Calculated properties

Compound & Symmetry & System & Theory & Remark & net spin magnetisation per cell [Bohr magnetons] & Largest atomic spin magnetic moment [Bohr magnetons] \\
\hline
ordered Ga0.5Al0.5N & Cm & neutral Ga vacancy (site 1 of 3), 24-atom cell & PBE+D3 & - & 3 & 0.530 \\
BN & - & neutral N vacancy in a sheet, 32-atom cell & DFT-LDA & - & 1 & 0.272 \\
Cd1 O6 Sn2 Zn1 & R3 & In replacing Sn (site 1 of 2), 1 in 8 & DFT-LDA & doubtful & 0.003 & 0.000 \\
ordered Mg0.8Zn0.2O & R-3m & Cu replacing Zn, 1 in 4 & revPBE+D3(BJ) & - & 1 & 0.673 \\
ordered Ge0.5Si2.5N4 & R-3m & neutral N self-interstitial, 28-atom cell & DFT (PBE) & - & 1 & 0.449 \\
Ge1 Mg2 O6 Sn1 & R3 & neutral Mg vacancy (site 1 of 2), 40-atom cell & DFT (PBE) & - & 2 & 0.267 \\
CuAu-ordered Al0.5Ga0.5As & - & neutral Al vacancy, 32-atom cell & DFT (PBE) & doubtful: the moment doesn't fit the electron count, so bands are partly filled on this k-mesh & 1.888 & 0.123 \\
C2 Cs2 Pt1 & P-3m1 & neutral C vacancy, 30-atom cell & DFT (PBEsol) & - & 1.999 & 0.506 \\